Computed values

[r2SCAN+rVV10] Br4 Ga1 Np1 (Imma, #74): electron density-of-states effective mass = 13 m0, effective density of states at the conduction band edge at 300 K = 1.1e+21 per cm³, energy difference from the first conduction band to the next with the same spin = 0.00 eV, effective mass (holes) = 3.2 m0, hole density-of-states effective mass = 6.4 m0, effective valence band density of states (300 K) = 4.1e+20 per cm³
[DFT-r2SCAN] Ag8 Sr3 Zn3 (C2/m, #12): electron occupation of the 4d subshell per silver atom = 9.9, centroid of the occupied Ag 4d PDOS (E_F = 0) = -4.99 eV, electron occupation of the 3d subshell per zinc atom = 10, centroid of the occupied Zn 3d PDOS (E_F = 0) = -7.48 eV